Calculated properties

* a-Ge₂₅In₁₆Sb₁₁Se₄₈: r2SCAN+rVV10 (remark: a learned potential made the glass) electronic dielectric constant 12.7, static dielectric constant 23.5
* amorphous Ge36In5Se59: r2SCAN+rVV10 (remark: a learned potential made the glass) electronic dielectric constant 8.24, static dielectric constant 15.5
* amorphous 39.5SnO₂-16.3Ga₂O₃-30.2ZnO-14SiO₂ (mol%): r2SCAN+rVV10 (remark: a learned potential made the glass) electronic dielectric constant 3.70, static dielectric constant 13.4
* a-Si₀.₆La₀.₂₄Al₀.₁₆O₀.₅₇N₀.₈₂: r2SCAN+rVV10 (remark: a learned potential made the glass) electronic dielectric constant 4.01, static dielectric constant 13.4
* amorphous Ge30As25Se45: r2SCAN+rVV10 (remark: a learned potential made the glass) electronic dielectric constant 9.49, static dielectric constant 14.9
* amorphous Al40Si30Y30 oxide: r2SCAN+rVV10 (remark: a learned potential made the glass) electronic dielectric constant 2.96, static dielectric constant 10.0
* a-Si₂₇As₂₀Te₅₃: r2SCAN+rVV10 (remark: a learned potential made the glass) electronic dielectric constant 10.1, static dielectric constant 13.5
* amorphous 80.2SnO₂-7Ga₂O₃-12.8ZnO (mol%): r2SCAN+rVV10 (remark: a learned potential made the glass) electronic dielectric constant 4.25, static dielectric constant 14.4
* amorphous 76.7HfO₂-19.7SiO₂-3.6Al₂O₃ (mol%): r2SCAN+rVV10 (remark: a learned potential made the glass) electronic dielectric constant 3.75, static dielectric constant 13.9
* amorphous 70SnO₂-30SiO₂ (mol%): r2SCAN+rVV10 (remark: a learned potential made the glass) electronic dielectric constant 3.61, static dielectric constant 12.0
* amorphous Al70Si30 oxide: r2SCAN+rVV10 (remark: a learned potential made the glass) electronic dielectric constant 2.65, static dielectric constant 8.41
* amorphous Sn72Si28 oxide: r2SCAN+rVV10 (remark: a learned potential made the glass) electronic dielectric constant 3.57, static dielectric constant 10.9
* amorphous 58ZnO-24SnO₂-18MgO (mol%): r2SCAN+rVV10 (remark: a learned potential made the glass) electronic dielectric constant 4.04, static dielectric constant 13.8
* amorphous Al76Hf17Si7 oxynitride with 8% N: r2SCAN+rVV10 (remark: a learned potential made the glass) electronic dielectric constant 3.23, static dielectric constant 11.0
* amorphous Si86Zn14 oxide: r2SCAN+rVV10 (remark: a learned potential made the glass) electronic dielectric constant 2.28, static dielectric constant 4.50
* amorphous 59.9SiO₂-19.8La₂O₃-20.4TiO₂ (mol%): r2SCAN+rVV10 (remark: a learned potential made the glass) electronic dielectric constant 3.30, static dielectric constant 12.7
* a-Al₀.₅₈Hf₀.₂₇Si₀.₁₅O₀.₆₈₄N₀.₆₈₄: r2SCAN+rVV10 (remark: a learned potential made the glass) electronic dielectric constant 4.18, static dielectric constant 13.6
* a-Si₀.₇₁Ca₀.₂₉O₀.₄₃₇N₀.₈₄₉: r2SCAN+rVV10 (remark: a learned potential made the glass) electronic dielectric constant 3.55, static dielectric constant 10.4
* a-Si₀.₈₄Ba₀.₀₆B₀.₀₅Y₀.₀₅O₁.₃₂₈N₀.₃₇₅: r2SCAN+rVV10 (remark: a learned potential made the glass) electronic dielectric constant 2.60, static dielectric constant 5.70
* amorphous 72SiO₂-17.7B₂O₃-4.3Al₂O₃-6.1BaO (mol%): r2SCAN+rVV10 (remark: a learned potential made the glass) electronic dielectric constant 2.19, static dielectric constant 4.67
* a-Si₀.₅₉Sr₀.₂₄B₀.₁₇O₀.₆₀₇N₀.₇₁₂: r2SCAN+rVV10 (remark: a learned potential made the glass) electronic dielectric constant 3.16, static dielectric constant 8.42
* amorphous Si45Al32P23 oxide: r2SCAN+rVV10 (remark: a learned potential made the glass) electronic dielectric constant 2.23, static dielectric constant 4.36
* amorphous 75ZrO₂-25La₂O₃ (mol%): r2SCAN+rVV10 (remark: a learned potential made the glass) electronic dielectric constant 4.44, static dielectric constant 25.3
* amorphous 67.4SiO₂-22.1SrO-10.5Al₂O₃ (mol%): r2SCAN+rVV10 (remark: a learned potential made the glass) electronic dielectric constant 2.40, static dielectric constant 6.93
* a-LaO₁.₀₇₂N₀.₂₈₅: r2SCAN+rVV10 (remark: a learned potential made the glass) electronic dielectric constant 4.97, static dielectric constant 27.6
* a-B₄₆C₁₅N₁₀H₂₉ (density 2.484 g/cm³): r2SCAN+rVV10 (remark: a learned potential made the glass; the glass is under strong stress) electronic dielectric constant 8.20, static dielectric constant 12.2
* amorphous 81.8In₂O₃-18.2SnO₂ (mol%): r2SCAN+rVV10 (remark: a learned potential made the glass) electronic dielectric constant 4.52, static dielectric constant 16.0
* a-Si₁₅B₁₇N₃₈H₃₀ (density 1.950 g/cm³): r2SCAN+rVV10 (remark: a learned potential made the glass) electronic dielectric constant 3.27, static dielectric constant 5.28
* amorphous 30SiO₂-70TeO₂ (mol%): r2SCAN+rVV10 (remark: a learned potential made the glass) electronic dielectric constant 3.88, static dielectric constant 17.5
* amorphous 68.4SnO₂-26.3ZnO-5.3Ga₂O₃ (mol%): r2SCAN+rVV10 (remark: a learned potential made the glass) electronic dielectric constant 4.26, static dielectric constant 15.2
* amorphous 57.1TiO₂-33SiO₂-9.9La₂O₃ (mol%): r2SCAN+rVV10 (remark: a learned potential made the glass) electronic dielectric constant 4.00, static dielectric constant 17.8
* amorphous 65.8HfO₂-23.5Sc₂O₃-10.7La₂O₃ (mol%): r2SCAN+rVV10 (remark: a learned potential made the glass) electronic dielectric constant 4.31, static dielectric constant 21.3